According to VASP (PBEsol, Makov-Payne), Si–vacancy complex (vacancy on an adjacent fourfold site) in 5 nm of HfO2 atop 3.5 nm of SiO2 has a memory window of 3.93 V, a base-10 logarithm of the retention time t_ret in s of 10.2 and a log10 erase time (s) of 0.738.